Computed values

hexagonal Pd$_{2}$Au$_{3}$AgIn$_{3}$ (space group P$\bar{6}$2m, hexagonal) was studied in LDA (remark: doubtful), where its density of states within about 0.2 eV of the Fermi energy equals 0.367 states/eV per atom.
Within GGA-PBEsol, monoclinic KZr$_{3}$O$_{6}$ (space group Cm, monoclinic) is found to have a density of states within about 0.2 eV of the Fermi energy of 0.452 states/eV per atom.
Within BEEF-vdW, tetragonal Zr$_{4}$PtCu (space group I422, tetragonal) (+2% (100) biaxial strain, out-of-plane dimension fixed) is found to have a density of states within about 0.2 eV of the Fermi energy of 1.178 states/eV per atom, a strain energy of 11.88 meV atom⁻¹ and a mean biaxial stress (tension positive) of 4.677 GPa.
Within GGA-PBEsol, tetragonal Ni$_{2}$Cu$_{2}$Al$_{3}$ (space group I4mm, tetragonal) is found to have a density of states within about 0.2 eV of the Fermi energy of 0.341 states/eV per atom.
Within HSE06, orthorhombic GeSi$_{6}$C (space group Amm2, orthorhombic) (under uniaxial strain of -0.75% in the [001] direction) is found to have a density of states within about 0.2 eV of the Fermi energy of 0.030 states/eV per atom.
A sheet of WReSeS3 (-2% uniaxial strain along a shortest lattice vector) was studied in GGA-PBEsol, where its density of states within about 0.2 eV of the Fermi energy equals 0.392 states/eV per atom, its strain energy equals 4.460 meV atom⁻¹ and its uniaxial stress as force per unit width (positive for tension) equals -2.482 N/m.
Within LAK, tetragonal Pb$_{7}$Si (space group P$\bar{4}$m2, tetragonal) (remark: doubtful) is found to have a density of states within about 0.2 eV of the Fermi energy of 0.297 states/eV per atom.
monoclinic PtCd$_{2}$Ag$_{2}$ (space group Cm, monoclinic) was studied in HSEsol, where its density of states within about 0.2 eV of the Fermi energy equals 0.268 states/eV per atom.
Zr$_{2}$GeC MAX phase (space group P6$_{3}$/mmc, hexagonal) was studied in LDA, where its density of states within about 0.2 eV of the Fermi energy equals 0.342 states/eV per atom.
cubic MnTaMoIr (space group F$\bar{4}$3m, cubic) was studied in r2SCAN+SOC (remark: doubtful), where its density of states within about 0.2 eV of the Fermi energy equals 0.728 states/eV per atom, its maximum spin magnetic moment on a single atom equals 3.561 μ_B and its magnitude of the largest atomic orbital magnetic moment equals 0.056 μ_B.
Within GGA-PBEsol, tetragonal Zr$_{2}$AgNi$_{3}$In$_{2}$ (space group P$\bar{4}$m2, tetragonal) is found to have a density of states within about 0.2 eV of the Fermi energy of 0.664 states/eV per atom, a G$_{VRH}$ of 48.95 GPa, an E$_{Hill}$ of 132.1 GPa, a C11 of 226.3 GPa, a C12 of 86.00 GPa and a C13 of 127.5 GPa.
CuCo3Al2 (space group P4/mmm) was studied in GGA-PBEsol, where its density of states within about 0.2 eV of the Fermi energy equals 0.917 states/eV per atom, its spin polarization near the Fermi level equals -60.56 %, its G$_{VRH}$ equals 105.7 GPa, its E$_{Hill}$ equals 268.4 GPa, its C11 equals 273.8 GPa and its C12 equals 152.8 GPa.
Within HSE06, hexagonal CoSn$_{8}$ (space group P$\bar{6}$2m, hexagonal) (remark: doubtful) is found to have a density of states within about 0.2 eV of the Fermi energy of 0.423 states/eV per atom.
Lu4ZrAg5 (space group P4/mmm) was studied in r2SCAN+SOC, where its density of states within about 0.2 eV of the Fermi energy equals 0.752 states/eV per atom.
orthorhombic ReFe$_{2}$Si$_{3}$ (space group Cmmm, orthorhombic) was studied in r²SCAN, where its density of states within about 0.2 eV of the Fermi energy equals 0.449 states/eV per atom, its spin polarization near the Fermi level equals -29.22 % and its maximum spin magnetic moment on a single atom equals 2.152 μ_B.
tetragonal CaIrAl$_{4}$Si$_{2}$ (space group P4/mmm, tetragonal) was studied in optB88-vdW, where its density of states within about 0.2 eV of the Fermi energy equals 0.205 states/eV per atom.